At the r2SCAN level, ordered Hg0.75Zn0.25S0.75Te0.25 in #160 shows a calculated band gap of 0.21 eV.